PBEsol predicts that HfTa3Ti6Ir2 (R3m) has a density of states within about 0.4 eV of the Fermi level of 0.903 states/eV per atom, a shear modulus (Hill average) of 74.25 GPa, a Young's modulus (Hill average) of 195.7 GPa, a highest zone-centre vibration of the computed cell of 412.6 cm⁻¹, an energy of mixing from Ta2Ti3Ir and Hf2Ti3Ir in the R-3m structure of 2.436 meV/atom and a Poisson's ratio (Hill average) of 0.318.
r2SCAN+D3(BJ) gives Ga3TeSe2 (Cm) a calculated band gap of 1.2 eV.
Stillinger-Weber (force field) predicts that Zn3CdSTe3 (Cm) has a bulk modulus of 65 GPa.
r2SCAN predicts that Au4Al3 (I4/mmm) has a volume of 16 Å³ per atom.
LDA+SOC gives Ta4Nb2V (Cmmm) a density of states within about 0.4 eV of the Fermi level of 1.067 states/eV per atom.
EAM (force field) gives TaPt (Pmma) (+1% strain applied along the [001] axis) (remark: doubtful: it relaxed to a cell whose proportions differ from the given one's by over 8%) an energy relative to the unstrained cell of 0.668 meV/atom and a uniaxial stress, positive in tension of 1.283 GPa.
rVV10 predicts that W2Se3Te (P-6m2) has a calculated smallest direct gap of 0.770 eV.
PBEsol gives TaGe (I41/amd) a density of states within about 0.2 eV of the Fermi level of 0.783 states/eV per atom, a mean Fermi velocity of 4.442 10⁵ m/s, a Drude plasma energy (mean over directions) of 5.955 eV, a Drude plasma energy (in the basal plane) of 6.057 eV, a Drude plasma energy (along c) of 5.747 eV and a resistivity times mean free path, ρλ (mean over directions) of 8.269 10⁻¹⁶ Ω m².
rVV10 predicts that ZrRuI6 (P31m) (remark: without LO-TO splitting) has a highest zone-center phonon frequency of 194 cm⁻¹.
r2SCAN gives B2 MnPd ((110) in-plane biaxial strain of +2%) (remark: not the ground state) a lowest optical phonon at the zone centre (negative if imaginary) of 178.8 cm⁻¹.
WC gives Sr4Mg2SbAs3 (Cm) a formation energy of -1.1 eV per atom.
PET-MAD-S 1.6 (machine-learned potential) gives LaAu4Ag2 (I4/mmm) a bulk modulus of 94 GPa.